We ran r2SCAN+U on manganese monoxide [Pm-3n, No. 223] and found that its stabilization energy of the most stable spin configuration found, collinear or not, relative to the trial's own configuration is 0.0 meV per magnetic atom, its frozen-geometry noncollinear (NCL) energy gain is 0.0 meV per magnetic atom, its noncollinear (NCL) energy gain ΔE vs. the lowest collinear (CL) state is 0.0 meV per magnetic atom, its energy lowering from the most stable planar or collinear to a non-coplanar spin structure is 0.0 meV per magnetic atom, its energy of the FM state above the lowest magnetic order (collinear or noncollinear) is 114 meV per magnetic atom and its magnetisation μ₀M with spins free to rotate is 0.00 T. When SrNiC [Cm, No. 8] is calculated with r²SCAN, the formation enthalpy is -0.05 eV/atom. When Co2P-type MnFeP is calculated with r²SCAN, the cell volume per atom is 11.6 A^3/atom. When the (11-1) surface of SiB12C2 [Cm, No. 8] is calculated with r²SCAN (remark: may be polar), the specific surface energy is 2.08 J m⁻². We ran r²SCAN on Fe3Ni2Cu3 [P2/m] and found that its cell volume per atom is 11.4 A^3/atom. We ran r²SCAN on SrAlC2 [R-3m] and found that its D_calc is 3.64 g/cm³, its decomposition energy ΔE_d (compound minus competing phases) is 113 meV per atom and its cohesive energy E_c is 5.24 eV/atom. When the (01-1) surface of AlVO4-type aluminum orthophosphate is calculated with r²SCAN, the ionization potential is 7.19 eV. When Co2Si3 [P-3m1, No. 164] (double counting: fixed, bands: r2scan, kelvin: 600) is calculated with r2SCAN+DMFT at 600 K with a fixed double counting, paramagnetic, the band gap of the paramagnetic state from DMFT is 0.0 eV, the DMFT mass renormalization is 1.17, the DMFT-calculated electronic heat capacity coefficient per f.u. is 3.9 mJ/(mol K²), the largest persistent on-site moment along one axis in the paramagnetic DMFT solution is 0.04 Bohr magnetons and the largest unscreened (instantaneous) local moment along one axis within DMFT is 1.25 Bohr magnetons. We ran r²SCAN on Mg2Ta2O5 [P-3, No. 147] and found that its formation enthalpy is -2.78 eV/atom. We ran r2SCAN+U on Sc3MoO6 [R-3, No. 148] and found that its formation enthalpy is -3.42 eV/atom. When LaMnCoSi2 [P4/nmm, No. 129] is calculated with r²SCAN (remark: the magnetic order is undecided), the net magnetic moment μ is 0.12 μB per atom. We ran r2SCAN+rVV10 on aluminium sulphide [P-31m, No. 162] (nonmagnetic calculation) and found that its formation enthalpy is -1.22 eV/atom. When Al2S3 (P61) is measured, the formation enthalpy is -724 kJ/mol (single crystal, 298 K). We ran r²SCAN on BaNi3Se4 [P-1, No. 2] (nonmagnetic calculation) and found that its theoretical band gap is 0.00 eV. When FePtInO5 [Cm, No. 8] is calculated with r2SCAN+U, the formation enthalpy is -1.41 eV/atom. When InTi4N5 [P2/m] is calculated with r²SCAN, the D_calc is 5.30 g/cm³, the decomposition energy ΔE_d (compound minus competing phases) is 73 meV per atom, the cohesive energy E_c is 6.04 eV/atom and the DOS at E_F is 0.24 per eV per atom. When BaSbSeS2 [P21/c] is calculated with vdW-DF-cx, the net magnetic moment μ is 0.00 μB per atom. We ran r2SCAN+U on Cr2Si5O12 [P-1, No. 2] and found that its cell volume per atom is 14.3 A^3/atom. When BaHfAl [Pmmn, No. 59] is calculated with r²SCAN, the cell volume per atom is 34.4 A^3/atom. When CrNiSi [Cmcm] is calculated with r²SCAN, the incompressibility is 169 GPa. We ran r2SCAN+rVV10 on BiNbSb2Te6 [P3, No. 143] and found that its theoretical band gap is 0.00 eV. We ran r²SCAN on Ru3Au5 [Cmmm, No. 65] and found that its cell volume per atom is 16.4 A^3/atom. When Fe3Ga2 [R-3m, No. 166] is calculated with r²SCAN, the spin-spiral energy gain over the lowest collinear state is 0.0 meV per magnetic atom, the fraction of the spin-twist energy cost canceled by competing exchange interactions is 25 %, the deviation from collinearity of the nearest mutually rotated spins in the spin spiral is 0.00 deg and the twist rate of the spin spiral is 0 ° per nm. We ran r2SCAN+rVV10 on Bi2IrO7 [P-1, No. 2] and found that its net magnetic moment μ is 0.00 μB per atom. We ran r2SCAN+rVV10 on RuRhInSb4 [Pc, No. 7] and found that its D_calc is 8.51 g/cm³, its decomposition energy ΔE_d (compound minus competing phases) is 45 meV per atom, its cohesive energy E_c is 4.09 eV/atom and its DOS at E_F is 0.19 per eV per atom. We ran r²SCAN on KAlSi [P4/nmm, No. 129] and found that its incompressibility is 27 GPa. We ran r²SCAN on Nb3NiSi2 [Pnma, No. 62] and found that its D_calc is 7.13 g/cm³, its decomposition energy ΔE_d (compound minus competing phases) is 132 meV per atom, its cohesive energy E_c is 6.13 eV/atom and its DOS at E_F is 0.61 per eV per atom. We ran r²SCAN on Nb3Cr2In [Pm] and found that its cell volume per atom is 17.2 A^3/atom. We ran r²SCAN on TaNbSi2N6 [C2/c, No. 15] and found that its formation enthalpy is -1.13 eV/atom. We ran r²SCAN on rhombohedral Y2Fe17N3 [R-3m] and found that its cell volume per atom is 12.5 A^3/atom. We ran r²SCAN on Ba3Ru2P4 [I4/mmm, No. 139] and found that its cell volume per atom is 28.4 A^3/atom. We ran r²SCAN on Lu4FeCo3C4 [P4_2/mmc, No. 131] and found that its site magnetic moment (max.) is 1.85 Bohr magnetons, its saturation magnetization is 0.00 T, its magnitude of the spin polarization at the Fermi level is 0.00 % and its ferromagnetic stabilization energy relative to the lowest competing magnetic order is -92 meV per magnetic atom. When Mn2VWO6 [P1] is calculated with r2SCAN+U, the site magnetic moment (max.) is 4.13 Bohr magnetons, the saturation magnetization is 0.74 T and the ferromagnetic stabilization energy relative to the lowest competing magnetic order is -32 meV per magnetic atom.